DFT results

* BaAuAl2Ge [I4mm]: r²SCAN calculated band gap Eg 0.0 eV